Simulation summary

Calculations on LaLuTa<sub>2</sub>O<sub>8</sub> (P2) with MACE-MPA-0 (machine-learned potential) yield a formation energy of -3.43 eV per atom.
Calculations on Co6NiPtSi8 (R3) with DFT-PBE yield a formation energy of -0.54 eV per atom.
Calculations on tin(IV) oxide (SnO<sub>2</sub>) (P3<sub>1</sub>21) with DFT (r2SCAN) (remark: doubtful: it includes the strain energy of another functional's geometry) yield a formation energy of -1.51 eV per atom. Experiment gives SnO2 (tetragonal, P42/mnm) a formation enthalpy of -577.63 kJ/mol (298 K).
With MACE-MPA-0 (machine-learned potential), we obtain for Au<sub>4</sub>In<sub>4</sub>SnSb<sub>3</sub> (Amm2) a formation energy of -0.13 eV per atom.